Computed values

formula	space group	case	method	remark	specific surface energy [J/m²]
trigonal InGaP₂	P3m1, no. 156	(112̄0) slab, 6.0 Å thick layer	DFT-LDA	doubtful: it includes the strain energy of another functional's geometry	0.80
AgCuBr2	R3m	(11-20) surface, 6.3 Å film	DFT (PBE)	-	-0.01
orthorhombic ditantalum pentoxide	Cmmm, no. 65	(010) slab, 19.4 Å thick layer	DFT (PBE)	doubtful: it includes the strain energy of another functional's geometry	0.57
rhombohedral Al₄BiAs₂Sb	R3m, no. 160	(112̄0) slab, 8.5 Å thick layer	DFT (PBE)	-	0.46
Hf2Ta3	C2/m	(001) surface, 8.7 Å film	DFT (PBEsol)	doubtful: it includes the strain energy of another functional's geometry	2.40
rhombohedral InGaAs₂	R3m, no. 160	(112̄0) slab, 8.4 Å thick layer	r2SCAN meta-GGA	doubtful: it includes the strain energy of another functional's geometry	0.56
monoclinic MgCd₂C₃N₆	C2/m, no. 12	(010) slab, 15.5 Å thick layer	DFT (PBEsol)	-	0.52
cubic lanthanum oxide fluoride	F4̄3m, no. 216	(110) slab, 10.2 Å thick layer	SCAN	doubtful: it includes the strain energy of another functional's geometry	0.86
TiSi	Cmmm	(010) surface, 10.5 Å film	DFT (PBE)	-	1.15
In2Si2O7	C2/m	(110) surface, 15.7 Å film	DFT (PBEsol)	doubtful: it includes the strain energy of another functional's geometry	0.96
tetragonal FeNi₂	I4/mmm, no. 139	(001) slab, 10.6 Å thick layer	PET-OMat-S (machine-learned potential)	-	2.30
trigonal In₂GaAlN₄	P3m1, no. 156	(112̄0) slab, 6.7 Å thick layer	DFT (PBE)	-	1.25
orthorhombic Ti₂IrCo₂Al	Amm2, no. 38	(010) slab, 7.5 Å thick layer	PET-OMat-S (machine-learned potential)	-	2.01
monoclinic CoPtNi₂Si₄	P2₁/m, no. 11	(001) slab, 7.7 Å thick layer	SevenNet-0 (machine-learned potential)	-	1.03
tetragonal Zn₅S₄Te	I4̄m2, no. 119	(100) slab, 4.0 Å thick layer	DFT (PBE)	-	0.26
rhombohedral GeSb₂Se₄	R3̄m, no. 166	(112̄0) slab, 3.8 Å thick layer	PET-OMAD-S (machine-learned potential)	-	0.05